First-principles data

| crystal | space group | case | functional | remark | result |
|---|---|---|---|---|---|
| gas-phase DI process e⁻ + BCl(NH2) → 2e⁻ + BCl⁺ + NH2 | - | - | CCSD(T)//ωB97X-D3(BJ) | not checked against measurements | thermodynamic energy threshold E_thr at 0 K 13.89 eV |
| gas-phase reaction SnMe3(OEt) → SnMe3(OH) + C2H4 | - | - | transition-state theory on CCSD(T)//PBE0-D3(BJ) | not checked against measurements | log10[k∞(200 °C)/s⁻¹] -15.0; log10[k∞(300 °C)/s⁻¹] -10.0; log10[k∞(400 °C)/s⁻¹] -6.4 |
| hydroxylated α-Al2O3(0001), with 15.3 bridging OH per nm² | - | Al atom (in AlCl; bonded to Cl, and to 3 O of the surface) of the adsorbed product of the step O-H* + O-AlMeCl* → (O)2AlCl* + CH4 (earlier: AlMe2Cl monomer binds at O-H and loses Me as CH4), coverage 0.73 per nm² | r2SCAN+rVV10 | the product may have lower forms | Al-Cl bond distance 2.15 Å; shortest Al–O bond length to the surface 1.71 Å; longest Al–O(surf) bond length 1.84 Å; height z (z = 0 at the top heavy atom of the adsorbate-free surface) 0.6 Å |
| freestanding Hf0.5Zr0.5O2 membrane with (010) faces and 7 cation layers, derived from the monoclinic P21/c polymorph | - | Hf and Zr ordered on alternating planes, unpassivated | PBEsol on r2SCAN+rVV10 geometries | not checked against measurements | γ_surf (mean of both faces) 1.42 J/m²; E − E(bulk monoclinic P21/c) 337.0 meV per cation; magnitude of the vacuum-level step across the film 0.02 eV |
| CCHCHCHCHC(ads) on Ru(10-15) | - | - | rev-vdW-DF2 | - | net adsorbate charge (Bader partitioning of the electron density) -1.18 e; ΔΦ upon adsorption (1 adsorbate per 1.35 nm²) -0.40 eV; largest harmonic frequency of the adsorbed species 3041 cm-1 |
| removal of CO from gaseous Mo(CO)5(PF3) to leave Mo(CO)4(PF3) | - | - | r2SCAN-D4//ωB97X-D3(BJ) | not checked against measurements | bond dissociation energy (BDE) at 0 K 1.79 eV |
| otherwise H-saturated Si(001)(2×1) containing SB steps without rebonding | - | reaction Br* + H* → HBr(g) (recombinative desorption) at two neighbouring atoms of a step's edge (Si-Br and Si-H), 4.73 nm² supercell | r2SCAN+rVV10 | not checked against measurements; its electronic state is in doubt | net reaction energy to the desorbed, separated products 3.15 eV |
| AlN (wurtzite), Zn content 4.17% and Hf content 4.17% of cation sites | - | zero stress, one Al44Zn2Hf2N48 special quasirandom structure (SQS) | DFT-LDA | the same calculation in r2SCAN+rVV10 missed its lab check | thickness-mode electromechanical coupling coefficient kt² 9.2 % |
| a-SiBCN containing 8 at.% H (Si28B24N54C8H10 cell) | - | reaction B-N + H2 → B-H + H-N of one molecule with one B-N bond, for one 1.55 Å B–N bond chosen for a low-energy transition state, attacked B bonded to 3 N, leaving N bonded to 2 B and 1 Si at 105° and 118° to that bond | rev-vdW-DF2 on r2SCAN+rVV10 geometries | barely checked against measurements; the glass is a bond-switching model; this glass's gap and easiest reactions may be those of defects; probably about 0.2 eV too low, to judge by coupled cluster on molecules | transition-state energy relative to the gas-phase molecule and pristine glass 0.66 eV; transition-state energy above the molecule's lowest state beside the bond 0.84 eV |
| the reaction Mo(HI)(NH)I2* → Mo(NH)I2* + HI* on Mo/N-terminated β-Mo2N(001) | - | - | r2SCAN+rVV10//rev-vdW-DF2 | this method puts whole depositions too far uphill; a bond is so stretched that an adsorbate may be little more than its pieces; the program warned about an electronic state | ΔE of reaction with adsorbates at infinite separation -0.21 eV |
| bare Rh(111) | - | Si atom (bonded to 4 Cl) of intact adsorbed SiCl4, coverage 1.01 per nm² | PBEsol ΔSCF on r2SCAN+rVV10 geometries | not checked against measurements; at best metastable, as a reacted form is lower | XPS chemical shift of Si 2p3/2 vs. Si bonded to 4 Cl in SiCl4(g) (adsorbate-free surface work function added) -1.58 eV |
| SiBrCH3* → CH3* + SiBr* on the Si-terminated TiSi(210) surface (b < c < a) | - | - | r2SCAN+rVV10//rev-vdW-DF2 | the same calculation in rev-vdW-DF2 missed its lab check | activation barrier relative to the adsorbed reactant 1.42 eV |
| gas-phase ion-pair formation e⁻ + AsH(iPr) → As(iPr)⁺ + H⁻ + e⁻ | - | - | CCSD(T)//ωB97X-D3(BJ) | not checked against measurements | thermodynamic energy threshold E_thr at 0 K 10.19 eV |
| 4H-SiC | P63mc | V on C's site, 4H polytype, quasi-cubic (k) C site, neutral, 3 unpaired electrons, V relaxed off the site, like an interstitial beside a vacancy | r2SCAN meta-GGA | - | V displacement from the ideal lattice site 1.26 Å |
| clean (100) surface of TiN | - | Hf(NO3)4 adsorbed, in-plane cell area 1.16 nm², pressure of the gas 10 Pa | transition-state theory on rev-vdW-DF2//r2SCAN+rVV10 | not checked against measurements; a lower, reacted state exists; the adsorbed molecule has a nearly broken bond | log10(θ) at adsorption-desorption equilibrium for the intact molecule, 250 °C, reactions ignored 0.0 |
| wurtzite Al0.75Sc0.25N with Ga on 8.33% of the cation sites | - | (0001) film at +1% biaxial strain, one quasi-random Al32Sc12Ga4N48 cell, single domain | r2SCAN+rVV10 | not checked against measurements | piezoelectric tensor element e33 2.42 C/m2; piezoelectric tensor element e31 -0.66 C/m2; piezoelectric tensor element e15 -0.21 C/m2; piezoelectric stress constant e31,f of a clamped thin film -1.98 C/m2 |
| gaseous Ru(CO)3(CNMe) | - | name: tricarbonyl(methyl isocyanide)ruthenium | ωB97X-D3(BJ) | - | zero-point vibrational energy (ZPVE) 1.983 eV |
| bare GaAs(110) | - | - | HSE06+D3(BJ)//r2SCAN+rVV10 | a thin slab's edges, which may be those of its other face | valence band maximum relative to the vacuum level -5.33 eV; conduction band minimum relative to the vacuum level -4.00 eV |
| amorphous InZnO_x (In/Zn = 1/5) | - | O atom (bonded to 1 In and 3 Zn; 2.55 Å from the defect) at interstitial H (charge -1; as H on metal; nearest metals Zn at 1.6 Å, Zn at 1.7 Å, Zn at 2.7 Å, Zn at 2.7 Å and Zn at 2.8 Å) | LAK on r2SCAN geometries | such values missed their lab check; a learned potential made the glass; usually not the lowest form at this charge | ¹⁷O QCC (C_Q) -2.37 MHz |
| polar orthorhombic (Pca21) Hf0.5Zr0.5O2 | - | (111) film at -3% biaxial strain, one quasi-random Hf16Zr16O64 cell, single domain, axis 1 the long one and 3 along the polarization as counted from fluorite | DFT-LDA | not checked against measurements | piezoelectric tensor element e33 -2.56 C/m2; piezoelectric tensor element e31 -0.93 C/m2; piezoelectric tensor element e32 -1.84 C/m2; piezoelectric tensor element e15 -0.09 C/m2; piezoelectric tensor element e24 0.82 C/m2 |
| bare NiAl (110) substrate | - | surface Ni atom (bonded to 6 Al and 4 Ni, and to 2 O of the adsorbate; 0.2 Å below the adsorbate-free surface's top heavy atom) beside reacted O3 (split into 3 × O (on Al and Ni)), adsorbate coverage of 1.08 per nm² | r2SCAN on r2SCAN+rVV10 geometries | other products may be lower | atoms-in-molecules (AIM) charge on Ni in the ground state -0.64 e; Bader atomic charge q(Ni) in the core-hole final state, hole charge counted -0.14 e |
| NH3 adlayer on Si-terminated NiSi2(111) | - | supercell area of 1.15 nm² | RPBE//rev-vdW-DF2 | not checked against measurements | mean adsorption energy per adsorbate at 0.9 per nm² (negative values mean binding) -0.38 eV; mean adsorption energy per adsorbate at 3.5 per nm² (negative values mean binding) -0.12 eV; mean adsorption energy per adsorbate at 4.3 per nm² (negative values mean binding) -0.01 eV; mean adsorption energy per adsorbate at 5.2 per nm² (negative values mean binding) 0.10 eV |
| CHNH2 adsorbed at the Al-terminated γ-TiAl(110) surface | - | - | RPBE//rev-vdW-DF2 | the same calculation in rev-vdW-DF2 missed its lab check | energy of formation from CH4(g), NH3(g) and H2(g) 1.88 eV |
| SiFI3 adsorbed on the Si-terminated (112) surface of tetragonal MoSi2 | - | - | rev-vdW-DF2 | an adsorbate has partly split | change in zero-point energy upon adsorption -0.03 eV; net adsorbate charge (Bader partitioning of the electron density) -0.74 e; ΔΦ upon adsorption (1 adsorbate per 1.24 nm²) 0.26 eV; largest harmonic frequency of the adsorbed species 775 cm-1 |